crystal	method	remark	reaction energy (each species adsorbed separately) [eV]
Ru(0001) surface reaction C2(ad) → 2 C(ad)	rev-vdW-DF2	not checked against measurements	-0.74
the reaction SiClF2* → SiClF* + F* on Si-terminated C49-TiSi2(021) (axes a < c < b)	RPBE//rev-vdW-DF2	not checked against measurements	0.10